## Mg-substituted polar orthorhombic Hf$_{0.5}$Zr$_{0.5}$O$_{2}$ with Mg on 3.12% of cation sites and 1.56% of the O sites vacant to compensate it, epitaxially strained to the (111) plane of the polar phase at 0% biaxial strain, in its own lowest-energy orientation, single Zr$_{16}$Hf$_{15}$MgO$_{63}$ SQS
r²SCAN+rVV10 results
volume per cation site: 33.54 Å3
average in-plane normal stress, (σ$_{1}$ + σ$_{2}$)/2, tension positive: 0.4 GPa

## ZrO$_{2}$:Sn (Pca2₁, Sn on 25% of cation sites), unstressed, one Zr$_{24}$Sn$_{8}$O$_{64}$ SQS, uniform polarization inversion, polar → tetragonal → reversed polar
r²SCAN+rVV10 results
volume per cation at the transition state: 34.15 Å3
computed band gap E$_{g}$ (at the transition state): 4.0 eV

## wurtzite GaN with 16.7% Sc on the cation sublattice, (0001) film with ε$_{xx}$ = ε$_{yy}$ = +3% in the film plane, one Ga$_{40}$Sc$_{8}$N$_{48}$ SQS supercell, all dipoles reversed together via the layered hexagonal structure
r²SCAN+rVV10 results
volume per cation at the transition state: 22.58 Å3
c/a ratio at the transition state: 1.410
computed band gap E$_{g}$ (at the transition state): 2.1 eV

## wurtzite Al$_{0.67}$Sc$_{0.33}$N with 2.08% Lu on the cation sublattice, zero stress, single Al$_{31}$Sc$_{16}$LuN$_{48}$ SQS, lowest-energy unconstrained switching path found, 48 f.u. reversed
r²SCAN+rVV10 results
volume per cation at the transition state: 23.49 Å3
c/a ratio at the transition state: 1.512
computed band gap E$_{g}$ (at the transition state): 3.1 eV

## Ga-substituted polar orthorhombic Hf$_{0.5}$Zr$_{0.5}$O$_{2}$ with Ga on 6.25% of cation sites and 1.56% of the O sites vacant to compensate it, uniform cation-plane-crossing switching path through Pbcm (oxygen crosses), (001) film, ε$_{biax}$ = 0%, one quasirandom Hf$_{15}$Zr$_{15}$Ga$_{2}$O$_{63}$ cell
r²SCAN+rVV10 results
volume per cation at the transition state: 32.65 Å3
computed band gap E$_{g}$ (at the transition state): 3.8 eV

## layered hexagonal (held flat) ZnO with Cd on 50% of the cation sites, stress-free, one quasi-random Zn24Cd24O48 cell
r²SCAN+rVV10 results
volume per cation site: 26.22 Å3
lattice constant ratio (c/a): 1.276

## wurtzite AlN with 25% Sc on the cation sublattice, (0001) film, biaxial strain ε = +1%, one Al$_{36}$Sc$_{12}$N$_{48}$ quasirandom cell, lowest-lying unconstrained +P to −P path found, 48 f.u.
r²SCAN+rVV10 results
volume per cation at the transition state: 22.71 Å3
c/a ratio at the transition state: 1.524
computed band gap E$_{g}$ (at the transition state): 3.2 eV

## wurtzite AlN with 4.17% Gd on the cation sublattice, stress-free, single Al$_{46}$Gd$_{2}$N$_{48}$ special quasirandom structure, collective polarization reversal through the hexagonal-BN-like intermediate
r²SCAN+rVV10 results
remark: 4f levels left out
volume per cation at the transition state: 20.16 Å3
c/a ratio at the transition state: 1.287
computed band gap E$_{g}$ (at the transition state): 3.6 eV

## Fe-substituted polar orthorhombic Hf$_{0.5}$Zr$_{0.5}$O$_{2}$ with Fe on 12.5% of cation sites and 3.12% of the O sites vacant to compensate it, cell and ions relaxed to zero stress, single Hf$_{14}$Zr$_{14}$Fe$_{4}$O$_{62}$ SQS cell
r²SCAN+rVV10 results
volume per cation site: 33.31 Å3
mean displacement of the anions along the polar axis from the cubic fluorite positions: 0.216 Å
net spin magnetization per simulation cell (FM initial moments): 20 μ_B

## zinc blende GaN with Dy on 33.3% of the cation sites, stress-free, one quasi-random Ga32Dy16N48 cell
r²SCAN+rVV10 results
volume per cation site: 26.58 Å3

## tetragonal (P42/nmc) ZrO2 with Lu on 6.25% of the cation sites and compensating vacancies on 1.56% of the O sites, clamped to the polar phase's (001) plane at 0% biaxial strain, in its own lowest orientation, one quasi-random Zr30Lu2O63 cell
r²SCAN+rVV10 results
volume per cation site: 34.01 Å3
average in-plane normal stress, (σ$_{1}$ + σ$_{2}$)/2, tension positive: 2.1 GPa

## Ga-doped layered hexagonal Al$_{0.75}$Sc$_{0.25}$N (16.7% of cation sites, layers held flat), epitaxial constraint: wurtzite-phase (0001), biaxial strain -2%, single quasirandom configuration, Al$_{28}$Sc$_{12}$Ga$_{8}$N$_{48}$
r²SCAN+rVV10 results
volume per cation site: 20.33 Å3
lattice constant ratio (c/a): 1.483
average in-plane normal stress, (σ$_{1}$ + σ$_{2}$)/2, tension positive: -40.9 GPa

## La,Ge-codoped t-HfO$_{2}$ (P42/nmc) with 12.5% La and 6.25% Ge on the cation sublattice and 3.12% of O sites vacant for charge compensation, cell and ions relaxed to zero stress, single Hf$_{26}$La$_{4}$Ge$_{2}$O$_{62}$ SQS cell
r²SCAN+rVV10 results
remark: the tetragonal cell is distorted, and is tetragonal only on average
volume per cation site: 34.19 Å3

## wurtzite Al0.67Sc0.33N with B on 12.5% of the cation sites, stress-free, one quasi-random Al26Sc16B6N48 cell, uniform polarization reversal through the layered hexagonal structure
r²SCAN+rVV10 results
volume per cation at the transition state: 21.43 Å3
c/a ratio at the transition state: 1.290
computed band gap E$_{g}$ (at the transition state): 1.8 eV

## Si-doped, O-deficient polar orthorhombic Pca2_1 ZrO$_{2}$ with Si on 3.12% of cation sites and uncompensated vacancies on 3.12% of O sites, unstressed, a single quasi-random Zr$_{31}$SiO$_{62}$ supercell, uniform P reversal in which polar and spacer layers trade places
r²SCAN+rVV10 results
volume per cation at the transition state: 33.74 Å3
computed band gap E$_{g}$ (at the transition state): 1.3 eV

## wurtzite GaN alloyed with Zn and W at 6.25% and 2.08% of the cation sites, respectively, cell and ions relaxed to zero stress, single Ga$_{44}$Zn$_{3}$WN$_{48}$ SQS cell
r²SCAN+rVV10 results
volume per cation site: 22.83 Å3
lattice constant ratio (c/a): 1.626
mean internal coordinate u: 0.3776

## rocksalt-structured AlN with substitutional Yb at a cation fraction of 33.3%, cell and ions relaxed to zero stress, single Al$_{32}$Yb$_{16}$N$_{48}$ SQS cell
r²SCAN+rVV10 results
volume per cation site: 20.67 Å3

## wurtzite Al0.75Sc0.25N with P on 4.17% of the anion sites, stress-free, one quasi-random Al36Sc12P2N46 cell
r²SCAN+rVV10 results
volume per cation site: 23.05 Å3
lattice constant ratio (c/a): 1.548
mean internal coordinate u: 0.3921

## Sc-doped layered hexagonal AlN (16.7% of cation sites, layers held flat), epitaxial constraint: wurtzite-phase (0001), biaxial strain -1%, single quasirandom configuration, Al$_{40}$Sc$_{8}$N$_{48}$
r²SCAN+rVV10 results
volume per cation site: 19.30 Å3
lattice constant ratio (c/a): 1.428
average in-plane normal stress, (σ$_{1}$ + σ$_{2}$)/2, tension positive: -38.0 GPa

## Ca-substituted polar orthorhombic ZrO$_{2}$ with Ca on 3.12% of cation sites and 1.56% of the O sites vacant to compensate it, unstressed, a single quasi-random Zr$_{31}$CaO$_{63}$ supercell, uniform P reversal in which polar and spacer layers trade places
r²SCAN+rVV10 results
volume per cation at the transition state: 34.15 Å3
computed band gap E$_{g}$ (at the transition state): 4.2 eV

## HfO$_{2}$:Y,F (Pbcn, Y cation fraction 12.5%, F anion fraction 6.25%), cell and ions relaxed to zero stress, single Hf$_{28}$Y$_{4}$O$_{60}$F$_{4}$ SQS cell
r²SCAN+rVV10 results
volume per cation site: 36.59 Å3

## wurtzite GaN alloyed with Ca and Ta at 25% and 12.5% of the cation sites, respectively, cell and ions relaxed to zero stress, single Ga$_{30}$Ca$_{12}$Ta$_{6}$N$_{48}$ SQS cell
r²SCAN+rVV10 results
volume per cation site: 26.33 Å3
lattice constant ratio (c/a): 1.611
mean internal coordinate u: 0.3838

## wurtzite GaN alloyed with Ca and Ge at 16.7% and 16.7% of the cation sites, respectively, cell and ions relaxed to zero stress, single Ga$_{32}$Ca$_{8}$Ge$_{8}$N$_{48}$ SQS cell
r²SCAN+rVV10 results
volume per cation site: 24.33 Å3
lattice constant ratio (c/a): 1.611
mean internal coordinate u: 0.3797

## HfO$_{2}$:Ce (Pca2₁, Ce on 6.25% of cation sites), (111) epitaxial film, +2% biaxial strain, alloy modeled by one Hf$_{30}$Ce$_{2}$O$_{64}$ SQS
r²SCAN+rVV10 results
volume per cation site: 34.42 Å3
mean displacement of the anions along the polar axis from the cubic fluorite positions: 0.261 Å
average in-plane normal stress, (σ$_{1}$ + σ$_{2}$)/2, tension positive: 7.1 GPa